First-principles data

| formula | case | functional | ΔE<sub>f</sub> [eV/atom] |
|---|---|---|---|
| SnMoS4 | sheet | MACE-MPA-0 (machine-learned potential) | -0.33 |